DFT results

BEEF-vdW on rev-vdW-DF2 geometries run on adsorbate-free monoclinic HfO2(-111) surface, ordered monolayer of the thiol C11H22S (R-SH → RS* + H*, R = undec-10-enyl, H* on a surface anion), coverage 4.58 molecules nm⁻², 2 per surface cell (remark: this kind of calculation missed its lab check; such changes were mostly too negative; protons moved, so the layer isn't quite the equation's product) finished: work function shift relative to the uncoated surface, from the vacuum potential step in the absence of band bending = -0.41 eV
r2SCAN+rVV10 on rev-vdW-DF2 geometries run on bare Mo(110) substrate, ordered monolayer of the alcohol C12H26O (R-OH → RO* + ½ H2, R = dodecyl), coverage 4.77 molecules nm⁻², 1 per surface cell (remark: this kind of calculation missed its lab check; such changes were mostly too negative) finished: ΔΦ = -2.22 eV
optB88-vdW on rev-vdW-DF2 geometries run on bare Cu(100) substrate, ordered monolayer of the carboxylic acid C11H5F17O2 (R-COOH → RCOO* + ½ H2, R = 1H,1H,2H,2H-perfluorodecyl), coverage 3.16 molecules nm⁻², 1 per surface cell (remark: this kind of calculation missed its lab check; such changes were mostly too negative; noisy by about 0.05 eV) finished: ΔΦ = 0.62 eV
BEEF-vdW on rev-vdW-DF2 geometries run on bare Ru(0001), ordered monolayer of the thiol C12H23F3S (R-SH → RS* + ½ H2, R = 12,12,12-trifluorododecyl), 3.17 molecules per nm², 1 per cell (remark: this kind of calculation missed its lab check; such changes were mostly too negative) finished: ΔΦ = -0.11 eV